Calculations on an unsupported 6-cation-layer ZrO$_{2}$ (-111) slab cleaved from the monoclinic P21/c phase (2 H$_{2}$O adsorbed per face, 2 La for Zr and 1 O vacancy per 44 Å² cell, dopants in the second cation layer) with r2SCAN on r2SCAN+rVV10 geometries (remark: not checked against measurements; sensitive to the arrangement of H) yield a doping-induced change in the vacuum level difference (dopant-side surface minus opposite surface) of -0.42 eV.